First-principles data

Crystal & Space group & Method & Remark & Enthalpy of mixing ΔH$_{mix}$ with respect to pure Im-3m molybdenum and Im-3m niobium [meV per atom] \\
\hline
cubic NbMo$_3$ & Fm-3m & r²SCAN & doubtful: it includes the strain energy of another functional's geometry & -90.65 \\